Calculated properties

Calculations on C₅Ge₂Si₅ (P3m1) with r2SCAN+rVV10 yield a density of states within about 0.4 eV of the Fermi energy of 0.100 states/eV per atom. Calculations on VNi2Te3 (P21/m) with r2SCAN+D3(BJ) yield a density of states within about 0.4 eV of the Fermi energy of 0.643 states/eV per atom. With LDA, we obtain for ordered La₂Ru₂Al₀.₅Ga₀.₅ (C2) a density of states within about 0.4 eV of the Fermi energy of 0.621 states/eV per atom. With optB88-vdW, we obtain for a magnesium atom occupying a silicon lattice site in fluorite-type nickel disilicide (1 in 32) (remark: doubtful) a density of states within about 0.4 eV of the Fermi energy of 0.305 states/eV per atom. With r2SCAN, we obtain for As₂GeHf₆ (P31m) a density of states within about 0.4 eV of the Fermi energy of 0.395 states/eV per atom. Calculations on a bismuth atom occupying a germanium lattice site in L12 GeNi₃ (Pm3̄m) (1 in 8) with optB86b-vdW yield a density of states within about 0.4 eV of the Fermi energy of 0.634 states/eV per atom. Calculations on PTaTi₂ (Cmcm) with r2SCAN+D3(BJ) yield a density of states within about 0.4 eV of the Fermi energy of 0.636 states/eV per atom. With r2SCAN+rVV10, we obtain for a nitrogen atom occupying a fluorine lattice site in FPb₃Sr₅ (Fmmm) (1 in 4) a density of states within about 0.4 eV of the Fermi energy of 0.628 states/eV per atom. With HSE06, we obtain for ordered LaCoGe₀.₅Si₀.₅ (P4mm) a density of states within about 0.4 eV of the Fermi energy of 0.524 states/eV per atom, a degree of spin polarisation around E_F of -11.05 % and a maximum local spin moment of 0.933 Bohr magnetons. With MGGAC, we obtain for a neutral zirconium monovacancy in La₃OZr (Pm3̄m) (40-atom cell) a density of states within about 0.4 eV of the Fermi energy of 0.997 states/eV per atom. With HSE06, we obtain for CaMg2Au2 (I4/mmm) a density of states within about 0.4 eV of the Fermi energy of 0.367 states/eV per atom. Calculations on Ni₃Ta (Fmmm) with r2SCAN yield a density of states within about 0.4 eV of the Fermi energy of 0.419 states/eV per atom. With PBEsol, we obtain for neutral cobalt on the iridium site in Co₃Hf₄Ir (R3̄m) (32-atom cell) a density of states within about 0.4 eV of the Fermi energy of 0.925 states/eV per atom, a degree of spin polarisation around E_F of -7.35 %, a total spin magnetic moment of the cell of 9.896 Bohr magnetons and a maximum local spin moment of 0.992 Bohr magnetons. With r2SCAN+rVV10, we obtain for a neutral oxygen monovacancy (next to 2 Cu and 1 Ru) in CuO₄Ru (Pnc2) (24-atom cell) a density of states within about 0.4 eV of the Fermi energy of 0.599 states/eV per atom. Calculations on a neutral Y interstitial in Y3PtAuAgIn3 (P3) (27-atom cell) with r2SCAN yield a density of states within about 0.4 eV of the Fermi energy of 0.420 states/eV per atom. Calculations on V substituting for Nb (6-fold site) in CaNb3O6 (Immm) (1 in 12) with PBEsol (remark: doubtful: the cells may be in different spin or electronic states, so their differences needn't come from the stated change) yield a density of states within about 0.4 eV of the Fermi energy of 0.332 states/eV per atom. Calculations on Ni substituting for Cu in RuCo5Cu2 (P-6m2) (12.5% Ni) with r2SCAN yield a density of states within about 0.4 eV of the Fermi energy of 0.770 states/eV per atom, a degree of spin polarisation around E_F of -51.82 %, a total spin magnetic moment of the cell of 40.5 Bohr magnetons and a maximum local spin moment of 1.990 Bohr magnetons. With r2SCAN+rVV10, we obtain for a molybdenum atom occupying a vanadium lattice site (next to 1 Rh and 13 V) in RhV₇ (I4/mmm) (1 in 28) a density of states within about 0.4 eV of the Fermi energy of 0.907 states/eV per atom. With r2SCAN+SOC, we obtain for Ir₂MgSn₂ (Pmmn) a density of states within about 0.4 eV of the Fermi energy of 0.379 states/eV per atom. With r2SCAN+D3(BJ)-ATM, we obtain for Ce substituting for Ti in ε-Ti2N (P42/mnm) (6.25% Ce) a density of states within about 0.4 eV of the Fermi energy of 0.620 states/eV per atom. Calculations on AlFrGe (P4/nmm) with HSE06 (remark: doubtful) yield a density of states within about 0.4 eV of the Fermi energy of 0.098 states/eV per atom. With PBEsol, we obtain for a scandium atom occupying a zirconium lattice site (14-fold site) in Al₂SnZr₅ (Fmmm) (1 in 20) a density of states within about 0.4 eV of the Fermi energy of 1.166 states/eV per atom. With r2SCAN+rVV10, we obtain for Co substituting for Cu (6-fold site) in CaCu4P2 (R-3m) (1 in 16) a density of states within about 0.4 eV of the Fermi energy of 0.275 states/eV per atom. Calculations on a lithium atom occupying an iridium lattice site in A15 IrV₃ (1 in 8) with r2SCAN yield a density of states within about 0.4 eV of the Fermi energy of 0.787 states/eV per atom. Calculations on Cs2AgPbBr6 (I4/m) with PBEsol yield a density of states within about 0.4 eV of the Fermi energy of 0.176 states/eV per atom, a Hill-averaged shear modulus G_H of 10.50 GPa, a Young's modulus (Voigt–Reuss–Hill average) of 27.92 GPa, a ν (Hill average) of 0.330, a longitudinal wave velocity of the polycrystalline aggregate of 2.842 km s⁻¹ and a transverse sound velocity v_t of the polycrystalline aggregate of 1.432 km s⁻¹. Calculations on a neutral germanium monovacancy (site 2 of 3) in CGeSi₂ (Pmm2) (48-atom cell) with r2SCAN yield a density of states within about 0.4 eV of the Fermi energy of 0.109 states/eV per atom. With BLYP, we obtain for the neutral nitrogen interstitial in Cu₃Pt₄Sn (I4/mmm) (32-atom cell) a density of states within about 0.4 eV of the Fermi energy of 0.389 states/eV per atom. Calculations on palladium on a lattice site in niobium (Im3̄m) (1 in 32) with optPBE-vdW yield a density of states within about 0.4 eV of the Fermi energy of 1.361 states/eV per atom. With optB86b-vdW, we obtain for a neutral magnesium monovacancy (13-fold site) in Au₂Mg₄Zn (R3̄m) (28-atom cell) a density of states within about 0.4 eV of the Fermi energy of 0.343 states/eV per atom. Calculations on a neutral Ga vacancy in Mg2InGa (P4/mmm) (32-atom cell) with revTPSS yield a density of states within about 0.4 eV of the Fermi energy of 0.401 states/eV per atom. Calculations on a neutral Te vacancy (site 7 of 7) in TiMo3STe7 (Pm) (24-atom cell) with r2SCAN+rVV10 yield a density of states within about 0.4 eV of the Fermi energy of 0.492 states/eV per atom. With r2SCAN, we obtain for a neutral B interstitial in SrRu2P2 (I4/mmm) (25-atom cell) a density of states within about 0.4 eV of the Fermi energy of 0.325 states/eV per atom.